| compound | symmetry | system | theory | remark | result |
|---|---|---|---|---|---|
| Rb<sub>4</sub>AuI<sub>2</sub>Cl | P2/m, no. 10 | selenium incorporated on the chlorine sublattice (Se<sub>Cl</sub>), 1 in 4 | PBEsol | - | ΔE<sub>sub</sub> 3.28 eV |
| Ir<sub>2</sub>Zn<sub>2</sub>B | P4/mbm, no. 127 | - | PET-OMat-S (machine-learned potential) | - | lowest q = 0 optical phonon frequency ν<sub>opt</sub> (minus sign if imaginary) 50.41 cm⁻¹ |
| La<sub>2</sub>Rh | R-3m, no. 166 | - | PBEsol | doubtful: it relaxed to a cell whose proportions differ from the given one's by over 8% | elastic tensor component C<sub>13</sub> 23.45 GPa; elastic tensor component C<sub>33</sub> 21.08 GPa; elastic tensor component C<sub>44</sub> 22.42 GPa; Poisson's ratio from the Hill-averaged bulk and shear moduli 0.300; polycrystalline longitudinal elastic wave velocity v<sub>l</sub> 2.519 km/s; isotropic aggregate V<sub>S</sub> 1.347 km/s |
| Ru<sub>4</sub>Zn<sub>2</sub>SnGe | P4/mmm, no. 123 | neutral germanium on the zinc site (Ge<sub>Zn</sub>) (8-fold site), 32-atom cell, from the pure elements | BEEF-vdW | doubtful: it includes the strain energy of another functional's geometry | formation enthalpy -0.67 eV |